| Crystal | Functional | Result |
|---|---|---|
| Ru grain boundary on (11-22) with interstitial hole 3 occupied by O | r2SCAN (our DFT code, on a learned potential's structure, coarse mesh) | segregation energy per defect -0.17 eV |
| a Σ3 twist (110) grain boundary in Mo with S for its roomy atom | LDA (VASP, on a learned potential's structure, mesh ang: 32) | segregation energy per defect -0.68 eV; interfacial energy of the grain boundary 0.11 J/m2 |